{"compound": "fcc Ir(111)/TaN(111)/fcc Ir(111) junction with 7 atomic layers of Ta-terminated rock-salt TaN", "system": "bottom-to-top order, 4:3:4 commensurate interface supercell (surface cells per layer), max. strain 0.7%, layer-to-layer twist of close-packed rows 30°, then 30°, top electrode twinned with respect to the bottom one", "method": "DFT (r2SCAN)", "remark": "this method missed its lab check; an idealized interface", "adhesion energy between the TaN and the upper Ir [J/m2]": 6.17}